DFT results

1. orthorhombic Mn-Co-Ni compound MnCoNi<sub>2</sub> (space group Pmmm), -0.75% uniaxial strain parallel to [010]: MEAM (force field) volume 11.3 Å³ per atom
2. HgFe5O8 (space group I-4m2): PBE+U net moment 0.29 μB per atom
3. VC (space group P-6m2): TPSS (remark: doubtful: it includes the strain energy of another functional's geometry) energy of formation -0.21 eV per atom [lab value: VC (Fm-3m): formation enthalpy = -101 kJ/mol, or -0.523 eV/atom (298 K)]
4. trigonal WMo<sub>3</sub>Se<sub>2</sub>Te<sub>6</sub> (space group P3m1), +1.5% [0001] uniaxial strain, lateral dimensions fixed: rVV10 energy relative to the unstrained cell 0.830 meV/atom, uniaxial stress, positive in tension 0.668 GPa
5. rhombohedral manganese tin chloride MnSnCl<sub>6</sub> (space group R3), under biaxial strain of +3% in the (0001) plane: LDA net moment 0.62 μB per atom
6. Sr2TiSnO6 (space group I4/m), +3% uniaxial strain along [001]: PET-OMAD-S (machine-learned potential) volume 12.6 Å³ per atom
7. LaBiAl2O6 (space group I-42m), +3.6% biaxial strain in the (001) plane, other dimensions held: r2SCAN mean distance to the nearest neighbour 2.054 Å, shortest distance from O to its first shell of neighbours 1.904 Å, longest distance from O to its first shell of neighbours 1.977 Å
8. monoclinic tin tungsten oxide SnWO<sub>5</sub> (space group Pm), under biaxial strain of -1% in the (001) plane: PET-OMat-S (machine-learned potential) energy relative to the unstrained cell 3.200 meV/atom, mean in-plane stress, positive in tension -3.650 GPa
9. In5AlAs6 (space group Cm): AM05 (remark: doubtful: it includes the strain energy of another functional's geometry) energy of formation -0.23 eV per atom
10. Mn3FeSi4 (space group R3), +3% shear strain between [0001] and [11-20]: PBE density of states within about 0.2 eV of the Fermi level 0.992 states/eV per atom
11. MnS (space group F-43m), at 2 GPa: r2SCAN net moment 2.45 μB per atom
12. cubic copper aluminum selenide CuAl<sub>2</sub>Se<sub>4</sub> (space group Fd-3m): SCAN (remark: doubtful) density of states within about 0.4 eV of the Fermi level 0.477 states/eV per atom
13. tetragonal magnesium zinc oxide MgZnO<sub>2</sub> (space group P4/mmm), under biaxial strain of +0.75% in the (001) plane: WC energy relative to the unstrained cell 0.653 meV/atom, mean in-plane stress, positive in tension 2.150 GPa
14. rhombohedral lanthanum yttrium aluminum oxide LaYAl<sub>2</sub>O<sub>6</sub> (space group R32), +2.4% uniaxial strain parallel to [11-20]: PBE0+D3(BJ)-ATM (remark: doubtful: the cells may differ in a second way, such as a distortion that only some of them made, so their differences needn't come from the stated change) calculated smallest direct gap 6.627 eV
15. trigonal GeBiSb<sub>3</sub>Te<sub>7</sub> (space group P3m1): PBE (remark: doubtful: it includes the strain energy of another functional's geometry) energy of formation -0.14 eV per atom
16. trigonal SbB<sub>2</sub>P<sub>3</sub> (space group P3m1): PBE density 4.104 g/cm³, mean distance to the nearest neighbour 2.061 Å, lattice constant a 3.186 Å, lattice constant c 10.88 Å, mean distance from the Sb site to its 4 nearest neighbours 3.045 Å